Calculated properties

r²SCAN+rVV10 run on anatase TiO2 with 1 In for Ti and 1 interstitial Li in 16 formula units, lowest arrangement found, stress-free, space group Pm (remark: not checked against measurements; functionals give different space groups) finished: share of O in the valence band edge = 0.97, share of Ti in the conduction band edge = 0.97